First-principles data

With DFT (r2SCAN), we obtain for C at the Σ13 (431)[-111] symmetric tilt grain boundary in fcc Cu (one solute atom per 0.98 nm²) (remark: this method missed its lab check) a segregation energy from an interstitial site in bulk Cu (negative if bound) (most stable site) of -0.85 eV.
With ωB97M-V//ωB97X-D3(BJ), we obtain for e + SnF2Cl2 → F + SnFCl2+ + 2e (dissociative ionization, gas phase) (remark: not checked against measurements) a thermochemical threshold energy at 0 K of 13.63 eV.
With DFT (r2SCAN), we obtain for an O atom (neighbours Ga at 1.85 Å (which has 4 O), In at 2.13 Å (6 O), In at 2.25 Å (5 O); 2.73 Å from the defect) at an O vacancy (charge +1; the missing O was bonded to 3 In; nearest metals In at 1.8 Å, In at 2.3 Å, In at 2.4 Å, Ga at 2.9 Å and Ga at 3.5 Å) in melt-quenched amorphous InGaZnO4 (quench rate 3 K/ps) (remark: a learned potential made the glass; it may ionize in a larger cell; this form is never the stable one in HSE06) a net s spin on the atom (in its PAW sphere) of 0.009 electrons and a net p spin on the atom (in its PAW sphere) of 0.049 electrons.
Calculations on the reaction O-H* + RuO4 → O-RuO3(OH)* at a full inhibitor layer of (dimethylamino)trimethylsilane (bound by SiMe3(NMe2) + H* → SiC3H9* + C2H7N; 2.8 per nm²), less one molecule per cell, on a-SiO2 slab with 4.1 surface OH per nm² (1.45 nm² cell) with HSE06-D3(BJ)//r2SCAN+rVV10 (remark: not checked against measurements; its electronic state is in doubt; one patch of a glass that a learned potential made; the slab has a lower form) yield a reaction energy (from the separated reactants to the adsorbed products) of 0.77 eV.
Calculations on ZrNiAl-type YPdAl (r2SCAN structure) with r2SCAN with spin–orbit coupling + Boltzmann transport with a constant relaxation time (remark: the same calculation in r2SCAN missed its lab check on Hall coefficients for a constant mean free path; may not be converged; so anisotropic that a polycrystal's value can lie far from the mean) yield an ordinary weak-field Hall coefficient at 295 K (negative if electron-like) (field along a) of 2.27 ×10⁻¹⁰ m³/C, an ordinary weak-field Hall coefficient at 295 K (negative if electron-like) (field along c) of 0.625 ×10⁻¹⁰ m³/C and an ordinary weak-field Hall coefficient at 295 K (negative if electron-like) (averaged over directions) of 1.72 ×10⁻¹⁰ m³/C.
With ωB97M(2)//PBE0-D3(BJ), we obtain for the gas-phase reaction SiH2I2 + NH3 → SiH2I(NH2) + HI (remark: not checked against measurements; the barrier from the reactants' complex may be much higher) an activation enthalpy at 298 K (one step, from separated reactants) of 17.1 kJ/mol.
Calculations on the reaction GaCl3(g) + H* → GaCl2* + HCl(g) (exchange with a surface group; the molecule's Cl atom bonds to the surface group's H atom, and the rest of the molecule stays on the surface) at a surface Ga atom on H-covered GaN(0001) (H on three top atoms in four, 1.05 nm² cell) with transition-state theory on r2SCAN+rVV10 (remark: not checked against measurements; a lower path may exist) yield a log10 of the rate of crossing the barrier in s⁻¹ (from the gas at 1 Torr, per free site, 700 °C) of 1.7, a log10 of the rate of crossing the barrier in s⁻¹ (from the gas at 1 Torr, per free site, 900 °C) of 1.8, a log10 of the rate of crossing the barrier in s⁻¹ (from the gas at 1 Torr, per free site, 1100 °C) of 1.9, a log10 of the rate constant of crossing the barrier in s⁻¹ (from the adsorbed state, 700 °C) of 5.1, a log10 of the rate constant of crossing the barrier in s⁻¹ (from the adsorbed state, 900 °C) of 6.5 and a log10 of the rate constant of crossing the barrier in s⁻¹ (from the adsorbed state, 1100 °C) of 7.5.
Calculations on an In atom (bonded to 5 O at 2.07 to 2.34 Å) in a-InGaO (In:Ga = 3:1) (defect-free, quenched sample 3) with LAK on r2SCAN geometries (remark: such values missed their lab check, which had only other elements; a learned potential made the glass) yield a quadrupole coupling C_Q of ¹¹⁵In of -257 MHz.
With a mean-field microkinetic model on rev-vdW-DF2 (worse than guessing on published processes), we obtain for the thermal ALD cycle Co(Me-amd)2 → SiH4 → H2 for CoSi2 on the Si-terminated (111) face of CoSi2 (doses: 10 Pa for 2 s then 100 Pa for 10 s then 100 Pa for 10 s, with 5 s purges, Me-amd: N,N'-dimethylacetamidinate) (remark: this model missed its lab check; growth from the precursor alone may be false; the precursor already loosens a ligand as it lands; the model has no sink for the precursor's carbon, so any that stays limits growth; unlimited, CVD-like growth from an endless supply of gas, with solid C favoured; the amount may depend on the film's assumed reach) a net Co growth per cycle (400 °C) of 120 atoms/nm² and a net Si growth per cycle (400 °C) of 240 atoms/nm².
Calculations on a germanium substitutional on silicon in sinoite (Si2N2O) (charge -1, spin 1/2, about C1 symmetry, nucleus: N with 2 Si at 1.66 to 1.67 Å and 1 Ge at 1.95 Å, 1.95 Å from the atom with the most spin) with hybrid DFT (HSE06) (remark: this charge is never the stable one) yield an isotropic ¹⁴N hyperfine coupling a of 75.1 MHz, an axial ¹⁴N hyperfine coupling b (A∥ = a + 2b) of 8.01 MHz, a quadrupole coupling eQVzz/h of ¹⁴N of -1.95 MHz, a field-gradient asymmetry η of 0.22, a net spin on the atom (in its Voronoi cell) of 0.176 electrons and a net s spin on the atom (in its PAW sphere) of 0.025 electrons.
With DFT (r2SCAN), we obtain for a Ga atom (neighbours O at 1.84, 1.90, 1.91 and 2.00 Å; nearest metal Ga at 2.88 Å; 2.26 Å from the defect) at an O vacancy (charge +2; the missing O was bonded to 3 Ga; nearest metals Ga at 2.3 Å, Ga at 2.4 Å, Ga at 2.7 Å, Ga at 3.0 Å and Ga at 3.3 Å) in a-Ga2O3 (remark: not checked against measurements; a learned potential made the glass; without the cell's charged background, about 0.2 eV higher per unit of positive charge; with the core hole its sign may differ) an initial-state Ga 1s binding-energy shift (relative to its element's mean in the defect-free film) of 1.20 eV and an initial-state Ga 1s binding-energy shift (relative to the same atom without the defect) of 1.01 eV.
Calculations on a magnesium substitutional on zinc in ZnO (charge 0) with DFT (r2SCAN) (remark: such values missed their lab check, which had only other elements) yield an initial-state Zn 2p binding-energy shift from the perfect crystal (mean over 11 atoms 3.2 Å from the defect's centre) of 0.01 eV.
With HSE06 ΔSCF on r2SCAN+rVV10 geometries, we obtain for an S atom (bonded to H and C, and to Hf of the surface; accepting an H bond from N) of intact adsorbed EtSH on aminated monoclinic HfO2(001), with 3.8 bridging NH2 and 3.8 bridging OH per nm² (coverage 0.95 per nm²) (remark: its lab check passed, but had no case like this; the surface is metastable, as it has a lower form) a core-level S 2p3/2 binding energy (from the vacuum level of the adsorbate-free surface, calibrated to one measured line) of 168.63 eV.
With RPBE//rev-vdW-DF2, we obtain for the dissociation step *CH2NH2 → *CH2 + *NH2 on the Al-terminated (001) facet of theta-phase CuAl2 an activation barrier from the adsorbed reactant of 1.31 eV.
With DFT (PBEsol), we obtain for MgNiGe [Pnma] (r2SCAN structure, axes b < a < c) a ballistic conductance per area (across the (001) plane) of 0.493 ×10¹⁵ S/m², a ballistic conductance per area (across the (100) plane) of 0.415 ×10¹⁵ S/m², a ballistic conductance per area (across the (010) plane) of 0.651 ×10¹⁵ S/m², a ballistic conductance per area (across the (110) plane) of 0.598 ×10¹⁵ S/m², a ballistic conductance per area (across the (101) plane) of 0.477 ×10¹⁵ S/m² and a ballistic conductance per area (across the (011) plane) of 0.633 ×10¹⁵ S/m².
Calculations on an O atom (neighbours Zn at 1.91 Å (which has 4 O), Ga at 2.00 Å (5 O), Zn at 2.06 Å (5 O), In at 2.18 Å (5 O); 2.69 Å from the defect) at interstitial H (charge -1; as H on metal; nearest metals In at 1.9 Å, In at 1.9 Å, Zn at 3.0 Å, Ga at 3.3 Å and In at 3.4 Å) in a-In–Ga–Zn–O with cation ratio In:Ga:Zn = 2:2:1 with DFT (r2SCAN) (remark: not checked against measurements; a learned potential made the glass; usually not the lowest form at this charge; without the cell's charged background, about 0.2 eV higher per unit of positive charge; with the core hole its sign may differ) yield an initial-state O 1s binding-energy shift (relative to its element's mean in the defect-free film) of -0.20 eV and an initial-state O 1s binding-energy shift (relative to the same atom without the defect) of -0.30 eV.
Calculations on Al(C2H5)3Br* + TaBr4* -> Al(C2H5)2Br* + Ta(C2H5)Br4* on Al-terminated Al3Ta (110) with rev-vdW-DF2 (remark: this method missed its lab check; the barrier may be too low, as DFT didn't follow the whole path) yield an activation barrier from the separately adsorbed reactants of 1.88 eV.
Calculations on an isolated pair of neutral V and Mn atoms (lowest electronic state found, spin-unrestricted) with scalar-relativistic CCSD(T) (remark: unlike r2SCAN's) yield a net number of unpaired spins (0.5 Å apart) of 0.00.
With r2SCAN+rVV10, we obtain for one CO2 molecule in H-free a-SiO_xC_y with 9 at.% C (cell composition Si42C10O64) (at one cell's bottleneck, in a ring of 9 Si and 9 O atoms, centred 2.43 Å from the nearest atom of the undisturbed glass, closest contact C to O 2.52 Å) (remark: the glass is a bond-switching model; for the intact gas, which may also react with the glass) a length of the hop over the barrier of 5.8 Å, a largest net move of an atom of the glass in the hop over the barrier of 0.2 Å, a barrier of that single hop from its shallower side (at coarser settings) of 0.33 eV and a barrier of that single hop from its deeper side (at coarser settings) of 0.61 eV.
Calculations on the gas-phase reaction PdCp(allyl) + H2 → PdCpH + propene with transition-state theory on CCSD(T)//PBE0-D3(BJ) (remark: not checked against measurements; the saddle lies below the separated products; oxidative addition wasn't searched) yield a log10 of the rate per molecule in s⁻¹ under 100 Pa of the co-reactant (200 °C) of -10.3, a log10 of the rate per molecule in s⁻¹ under 100 Pa of the co-reactant (300 °C) of -7.8 and a log10 of the rate per molecule in s⁻¹ under 100 Pa of the co-reactant (400 °C) of -5.9.
Calculations on the gas-phase reaction RuCpEt(CO)2 + HF → RuEtF(CO)2 + CpH with CCSD(T)//PBE0-D3(BJ) (remark: not checked against measurements; the saddle lies below the separated products; the barrier from the reactants' complex may be much higher) yield an activation enthalpy at 298 K (one step, from separated reactants) of 120.4 kJ/mol.
Calculations on Al-doped rutile TiO2 with 2 Al replacing Ti and 1 O vacancy per 8 formula units (lowest arrangement found, (110) film clamped to the lattice of RuO2, space group Cm, the ideal rutile cell's axes a ≤ b, single domain at 0 K and fixed strain) with DFT-LDA (remark: the same calculation in r2SCAN+rVV10 missed its lab check; the cell is polar, so this may be a frozen ferroelectric's response; r2SCAN+rVV10 missed a lab check of how strain shifts anatase's soft mode; undoped rutile TiO2 comes out much too soft) yield a polarization induced by 1 MV/cm (normal to the film, in the softer sense) of 3.01 μC/cm² and an energy density stored at 1 MV/cm (normal to the film, in the softer sense) of 1.53 J/cm³.
Calculations on C2H6 on Pt(111) with optB88-vdW//rev-vdW-DF2 (remark: the same calculation in rev-vdW-DF2 missed its lab check on binding energies) yield a harmonic free energy of adsorption at 10 Pa (200 °C) of 0.61 eV, a harmonic free energy of adsorption at 10 Pa (300 °C) of 0.80 eV and a harmonic free energy of adsorption at 10 Pa (400 °C) of 0.98 eV.
With optB86b-vdW, we obtain for a bilayer of H-MoSTe (Te-Mo-S from the bottom) on WSe2 in AbA AcA stacking (sites lettered from the bottom, anions in capitals, strained to a common lattice) (remark: not checked against measurements) an electrostatic potential step (vacuum above minus below) of -1406.0 mV.
With DFT (PBEsol), we obtain for the A-B-A-B sequence of close-packed steps on the (0001)-oriented surface of Ru [P63/mmc] (unreconstructed, one layer high, from the vicinal (01-16) surface with terraces 7.0 Å wide, mean of two alternating steps, mean over the Ru atoms with 7 neighbours within 3.15 Å) an outward displacement from the bulk site (normal to the vicinal surface) of -0.14 Å, a mean change in its bond lengths from the bulk of -2.5 % and a centre of its occupied d states (relative to the Fermi level) of -2.55 eV.
Calculations on the gas-phase dissociation RhCp(C2H4)(CO) → Rh(C2H4)(CO) + Cp with PBE0-D3(BJ)//ωB97X-D3(BJ) (remark: not checked against measurements) yield a bond dissociation energy at 0 K of 3.51 eV.
Calculations on an O atom (bonded to 1 In and 2 Ga; 3.38 Å from the defect) at interstitial H (charge +1; as a hydroxyl; nearest metals Ga at 2.5 Å, In at 2.7 Å, In at 3.0 Å, In at 3.3 Å and Zn at 3.5 Å) in amorphous In-Ga-Zn oxide (In:Ga:Zn = 2:1:1) with LAK on r2SCAN geometries (remark: such values missed their lab check; a learned potential made the glass) yield a quadrupole coupling C_Q of ¹⁷O of 4.45 MHz.
With rev-vdW-DF2, we obtain for the band of the bend of OH bonded to two In (one mode per cell) at the reacting site before the step O-H* + MoO2Cl2 → O-MoO2Cl* + HCl on hydroxylated cubic bixbyite In2O3(111) at a bridging OH coverage of 3.4 per nm² (1.8 nm² cell) (remark: not checked against measurements) an infrared intensity (per cell, field normal to the surface) of 0.2 km/mol.
Calculations on a C atom (bonded to H, 2 C and Ru, and to W of the surface) of intact adsorbed RuCp2 on clean W(110) surface (coverage 0.88 per nm²) with r2SCAN ΔSCF on r2SCAN+rVV10 geometries (remark: its lab check passed, but had no case like this; partly dissociated, with a bond stretched by over 18%) yield a core-level C 1s binding energy (from the Fermi level, calibrated to one measured line) of 284.58 eV.
With r2SCAN+rVV10, we obtain for the reaction Si-C + HBr → Si-Br + H-C of one molecule with one Si-C bond in hydrogenated amorphous silicon carbonitride (SiCN:H) with 39% H (modelled as Si36N22C28H54) (at one 1.87 Å bond picked for a low product, with the attacked Si bonded to 1 H, 1 N and 2 C, and the leaving C to 4 Si at angles of 104°, 108° and 129° to the bond, at the transition state) (remark: the glass is a bond-switching model; the highest of 2 saddles) an imaginary wavenumber with the rest of the glass held still of 938 cm-1, a distance from the attacked Si to the leaving C of 1.99 Å, a distance from the attacked Si to the molecule's Br of 3.33 Å, a distance from the molecule's Br to the transferred H of 1.74 Å and a distance from the leaving C to the transferred H of 1.55 Å.
Calculations on an O atom (bonded to 4 In; 3.50 Å from the defect) at interstitial H (charge -1; as a hydroxyl; nearest metals In at 2.6 Å, In at 2.7 Å, In at 2.8 Å, In at 2.9 Å and In at 2.9 Å) in a-InZnO (In:Zn = 5:1) with LAK on r2SCAN geometries (remark: such values missed their lab check; a learned potential made the glass; it may ionize in a larger cell; metals trap two of the electrons, and in HSE06 such forms are almost never as stable as charge +1; includes a lasting rearrangement of the glass) yield a quadrupole coupling C_Q of ¹⁷O of -2.35 MHz.
With HSE06 at r2SCAN's lattice, we obtain for a complex of a substitutional boron impurity and a sodium interstitial in Si (charge 0, C3v symmetry, local vibrational mode: the highest of 2) a harmonic wavenumber (64-site cell, one k-point) of 698 cm-1.